Calculated properties

Q: What does r2SCAN+rVV10 give for Mn2VBr6 in P2/m, No. 10?
A: The E_form is -1.2 eV per atom.

Task: estimate the PBE result for RbLiWO4 in I-4, No. 82.
Answer: magnetization M 0.0 μ_B/atom